Task: estimate the PBE result for monoclinic CsGaTeS (Cc) (remark: doubtful: the cell and its end members may not have kept one structure).
Answer: alloy formation enthalpy from the C2/c parent compounds CsGaS2 and CsGaTe2 10.15 meV/atom